First-principles data

formula	space group	method	result
orthorhombic CdTiO3	Pnma, orthorhombic	r2SCAN	m_h* (∥ c) 2.4 m0; m_h* along a 3.9 m0; hole mass along the b-axis 4.8 m0
monoclinic C18H10Cl2N2O4	P2_1/c, monoclinic	r2SCAN+rVV10	hole mass along the b-axis 1.7 m0; valence-band hole effective mass at an angle of 7° to the reciprocal axis c* 35 m0
LaAg2SbSe4	Imma	r2SCAN+rVV10	m_h* (∥ c) 0.25 m0; m_h* along a 0.35 m0; hole mass along the b-axis 0.43 m0
orthorhombic Bi2PaMoO8	Cmmm, orthorhombic	r2SCAN	hole mass along the b-axis 0.82 m0; m_h* (∥ c) 2.2 m0; m_h* along a 15 m0
rhombohedral Na3Bi3PaSe8	R-3m, rhombohedral	r2SCAN+rVV10	hole eff. mass (ab plane) 34 m0
triclinic K2Co(SeO4)2·2H2O	P-1, triclinic	r2SCAN+U	m_h* along a 9.1 m0
monoclinic K2GaAs2	P2_1/c, monoclinic	r2SCAN+rVV10	hole mass along the b-axis 1.0 m0; effective hole mass along a direction 9° from the a axis 3.2 m0; valence-band hole effective mass at an angle of 9° to the reciprocal axis c* 6.0 m0
RbKAuSb	Ama2	r2SCAN+rVV10	hole mass along the b-axis 1.6 m0; m_h* along a 1.8 m0; m_h* (∥ c) 3.3 m0
monoclinic C13H11BrN2O3S	P2_1, monoclinic	r2SCAN+rVV10	hole mass along the b-axis 1.1 m0
monoclinic PbCd2Ni2O6	C2/m, monoclinic	r2SCAN+U	hole effective mass along [101] 1.1 m0; hole mass along the b-axis 6.6 m0
monoclinic MgCoF5	P2_1/c, monoclinic	r2SCAN+U	hole effective mass at 22° from [101] 11 m0; hole effective mass along [10−1] 19 m0; hole mass along the b-axis 31 m0
triclinic C15H12N4OS	P-1, triclinic	r2SCAN+rVV10	m_h* along a 2.5 m0; valence-band hole effective mass at an angle of 14° to the reciprocal axis c* 32 m0
rhombohedral CaBi2MnO6	R3, rhombohedral	r2SCAN+U	hole eff. mass (ab plane) 8.8 m0; m_h* (∥ c) 4.0 m0
triclinic C10H11ClN2O2S	P-1, triclinic	r2SCAN+rVV10	m_h* along a 3.0 m0; valence-band hole effective mass at an angle of 9° to the reciprocal axis c* 46 m0
B5H9	I4mm	r2SCAN+rVV10	hole eff. mass (ab plane) 4.6 m0; m_h* (∥ c) 2.3 m0
orthorhombic-I ZrO2	Pbca, orthorhombic	r2SCAN	m_h* (∥ c) 1.8 m0; m_h* along a 2.8 m0; hole mass along the b-axis 9.7 m0